formula & system & theory & remark & ⁷¹Ga quadrupolar coupling constant C_Q [MHz] & EFG tensor asymmetry \\
\hline
non-crystalline InGaZnO$_{4}$ & Ga atom (bonded to 4 O; 3.29 Å from the defect) at an O vacancy holding one H (charge -1; as H on metal; the missing O was bonded to 1 In, 1 Ga and 1 Zn; nearest metals In at 1.6 Å, Ga at 1.7 Å, Zn at 2.5 Å, Zn at 2.7 Å and Ga at 3.7 Å) & r²SCAN & such values missed their lab check; a learned potential made the glass; metals trap two of the electrons, and in HSE06 such forms are almost never as stable as charge +1 & 9.0 & 0.16 \\